Calculated properties

We ran HSE06 on r2SCAN geometries on InSb (F-43m) with Si on 3.12% of the Sb sites (4.5×10²⁰ cm⁻³) (periodic array of neutral dopants, at the undoped r2SCAN+rVV10 lattice, no spin-orbit coupling) (remark: this method missed its lab check) and found that its theoretical band gap change of the undoped host at the same hole concentration in a jellium background is -0.012 eV, its blue shift of the absorption edge of the undoped host at the same hole concentration in jellium is 0.392 eV, its m*_opt (undoped host + jellium, same hole concentration) is 0.369 mₑ and its bare plasma frequency ω_p of the pristine host at equal hole density in a uniform neutralising background is 1.30 eV. When ZnSe (F-43m) with Br on 3.12% of the Se sites (6.9×10²⁰ cm⁻³) (periodic array of neutral dopants, at the undoped r2SCAN lattice, no spin-orbit coupling) is calculated with HSE06 on r2SCAN geometries (remark: this method missed its lab check), the theoretical bandgap shift of the undoped host with the same number of added electrons and a uniform compensating background is -0.075 eV.